Simulation summary

[r2SCAN meta-GGA] 3C-gallium(III) phosphide, complex formed by nitrogen substituting for phosphorus and silicon substituting for gallium, ground-state configuration in each charge state (remark: not checked against measurements): relaxation volume (charge -1, Fermi level at the valence band top) = -18.9 Å³, relaxation volume (charge -1, Fermi level at the conduction band bottom) = -15.8 Å³, slope of the formation energy with tensile biaxial strain in the (001) plane (charge -1, Fermi level at the valence band top, minimum over orientations) = 87 meV/%, slope of the formation energy with tensile biaxial strain in the (001) plane (charge -1, Fermi level at the valence band top, maximum over orientations) = 183 meV/%, slope of the formation energy with tensile strain under uniaxial stress along [110] (charge -1, Fermi level at the valence band top, minimum over orientations) = -36 meV/%, slope of the formation energy with tensile strain under uniaxial stress along [110] (charge -1, Fermi level at the valence band top, maximum over orientations) = 121 meV/%
[r2SCAN meta-GGA] low quartz (silicon dioxide), complex formed by germanium substituting for silicon and a fluorine interstitial, ground-state configuration in each charge state (remark: not checked against measurements): relaxation volume (charge 0) = 13.5 Å³
[GGA-PBEsol] sphalerite (zinc sulphide), complex formed by magnesium substituting for zinc and a zinc-site vacancy, at the global minimum of its migration energy profile (remark: a rival form or path lies close; not checked against measurements): relaxation volume (charge -2, Fermi level at the valence band top) = -5.3 Å³, relaxation volume (charge -2, Fermi level at the conduction band bottom) = -22.8 Å³
[DD-r2SCAN] diamond-cubic germanium, substitutional nickel dopant, ground-state configuration in each charge state (remark: the spin is unsure): relaxation volume (charge -1, Fermi level at the valence band top) = -7.7 Å³, relaxation volume (charge -1, Fermi level at the conduction band bottom) = -15.4 Å³, slope of the formation energy with tensile biaxial strain in the (001) plane (charge -1, Fermi level at the valence band top, minimum over orientations) = -51 meV/%, slope of the formation energy with tensile biaxial strain in the (001) plane (charge -1, Fermi level at the valence band top, maximum over orientations) = 94 meV/%, slope of the formation energy with tensile strain under uniaxial stress along [110] (charge -1, Fermi level at the valence band top, minimum over orientations) = -62 meV/%, slope of the formation energy with tensile strain under uniaxial stress along [110] (charge -1, Fermi level at the valence band top, maximum over orientations) = 46 meV/%
[r2SCAN meta-GGA] Al3 Ni2 (space group P-3m1, no. 164), chlorine interstitial, another low-lying site, Cl displaces Ni and occupies its site, adjacent to 4 Al (host Ni off the lattice sites), 0.69 Å from the nearest ideal Ni site (remark: rough, from a coarse k-mesh): relaxation volume = 16.0 Å³
[GGA-PBEsol] C-type scandia, tungsten interstitial, at the global minimum of its migration energy profile (remark: not checked against measurements): relaxation volume (charge +2, Fermi level at the valence band top) = 13.9 Å³, relaxation volume (charge +2, Fermi level at the conduction band bottom) = 15.8 Å³
[DD-r2SCAN] boron nitride (space group F-43m, no. 216), complex formed by carbon substituting for boron and oxygen substituting for nitrogen, ground-state configuration in each charge state (remark: not checked against measurements): relaxation volume (charge -1, Fermi level at the valence band top) = 6.1 Å³, relaxation volume (charge -1, Fermi level at the conduction band bottom) = 5.5 Å³, slope of the formation energy with tensile biaxial strain in the (001) plane (charge -1, Fermi level at the valence band top, minimum over orientations) = -351 meV/%, slope of the formation energy with tensile biaxial strain in the (001) plane (charge -1, Fermi level at the valence band top, maximum over orientations) = -30 meV/%, slope of the formation energy with tensile strain under uniaxial stress along [110] (charge -1, Fermi level at the valence band top, minimum over orientations) = -251 meV/%, slope of the formation energy with tensile strain under uniaxial stress along [110] (charge -1, Fermi level at the valence band top, maximum over orientations) = 74 meV/%
[DD-r2SCAN] hexagonal gallium(III) nitride, complex formed by beryllium substituting for gallium and silicon substituting for gallium, ground-state configuration in each charge state (remark: not checked against measurements): relaxation volume (charge 0) = -11.9 Å³, slope of the formation energy with tensile biaxial strain in the (001) plane (charge 0) = 255 meV/%, slope of the formation energy with tensile strain under uniaxial stress along [100] (charge 0, minimum over orientations) = 82 meV/%, slope of the formation energy with tensile strain under uniaxial stress along [100] (charge 0, maximum over orientations) = 87 meV/%
[r2SCAN meta-GGA] monoclinic HfO2 (space group P21/c), Sr on Hf's site next to W on Hf's site, in its lowest form at each charge (remark: not checked against measurements): relaxation volume (charge 0) = 7.7 Å³, slope of the formation energy with tensile biaxial strain in the (001) plane (charge 0) = -174 meV/%, slope of the formation energy with tensile strain under uniaxial stress along [100] (charge 0) = -66 meV/%
[HSE06 hybrid DFT] tetragonal germania, complex formed by hafnium substituting for germanium and a germanium-site vacancy, at the global minimum of its migration energy profile (remark: a rival form or path lies close; not checked against measurements): relaxation volume (charge -4, Fermi level at the valence band top) = 21.5 Å³, relaxation volume (charge -4, Fermi level at the conduction band bottom) = -12.3 Å³
[r2SCAN meta-GGA] monoclinic ZrO2 (space group P21/c), Nb on Zr's site next to a vacancy of O, in its lowest form at each charge (remark: not checked against measurements): relaxation volume (charge -1, Fermi level at the valence band top) = 0.4 Å³, relaxation volume (charge -1, Fermi level at the conduction band bottom) = 0.3 Å³
[DD-r2SCAN] wurtzite AlN (space group P63mc), B on Al's site next to Y on Al's site, in its lowest form at each charge (remark: not checked against measurements): relaxation volume (charge 0) = 5.9 Å³, slope of the formation energy with tensile biaxial strain in the (001) plane (charge 0) = -267 meV/%, slope of the formation energy with tensile strain under uniaxial stress along [100] (charge 0, minimum over orientations) = -146 meV/%, slope of the formation energy with tensile strain under uniaxial stress along [100] (charge 0, maximum over orientations) = 7 meV/%
[r2SCAN meta-GGA] alpha-beryllia, bromine interstitial, at the global minimum of its migration energy profile (remark: a rival form or path lies close; not checked against measurements): relaxation volume (charge +1, Fermi level at the valence band top) = 26.6 Å³, relaxation volume (charge +1, Fermi level at the conduction band bottom) = 34.5 Å³
[HSEsol] zircon (ZrSiO4), complex formed by yttrium substituting for zirconium and yttrium substituting for zirconium, ground-state configuration in each charge state (remark: the pair may not be bound; not checked against measurements): relaxation volume (charge -2, Fermi level at the valence band top) = 17.0 Å³, relaxation volume (charge -2, Fermi level at the conduction band bottom) = 8.9 Å³, slope of the formation energy with tensile biaxial strain in the (001) plane (charge -2, Fermi level at the valence band top) = -319 meV/%, slope of the formation energy with tensile strain under uniaxial stress along [100] (charge -2, Fermi level at the valence band top) = -151 meV/%
[r2SCAN meta-GGA] β-gallium(III) oxide, complex formed by beryllium substituting for gallium and germanium substituting for gallium, ground-state configuration in each charge state (remark: not checked against measurements): relaxation volume (charge 0) = -8.6 Å³, slope of the formation energy with tensile biaxial strain in the (001) plane (charge 0) = 119 meV/%, slope of the formation energy with tensile strain under uniaxial stress along [100] (charge 0) = 8 meV/%
[r2SCAN meta-GGA] sphalerite-type cadmium telluride, complex formed by chlorine substituting for tellurium and a cadmium-site vacancy, ground-state configuration in each charge state (remark: not checked against measurements): relaxation volume (charge -1, Fermi level at the valence band top) = -31.6 Å³, relaxation volume (charge -1, Fermi level at the conduction band bottom) = -44.4 Å³, slope of the formation energy with tensile biaxial strain in the (001) plane (charge -1, Fermi level at the valence band top) = 52 meV/%, slope of the formation energy with tensile strain under uniaxial stress along [110] (charge -1, Fermi level at the valence band top, minimum over orientations) = 19 meV/%, slope of the formation energy with tensile strain under uniaxial stress along [110] (charge -1, Fermi level at the valence band top, maximum over orientations) = 34 meV/%